DFT results

At the LDA level, ordered NiGe0.5Si0.5 (space group P21/m, no. 11) (at p = 5 GPa) shows an electronic DOS in a window of about ±0.2 eV centered on the Fermi energy of 0.275 states/eV per atom.